Simulation summary

r²SCAN gives a Si dangling bond (backed by three Si, a centre of the Pb family) near the interface of SiO2/Si(001) interface (model 3) (0.9 Å into the Si from interface 1, total charge 0, reaction: Si-H + HCl → Si-Cl + H2) (remark: one path at one site in one model; not checked against measurements) an initial-state energy relative to the isolated neutral passivated site and gas-phase HCl of 0.51 eV, an E_TS − [E(neutral passivated site) + E(HCl, gas)] of 1.38 eV, an E_final − [E(isolated neutral passivated site) + E(HCl, gas)] of -0.30 eV and a reaction energy from isolated reactants to isolated products of -0.59 eV.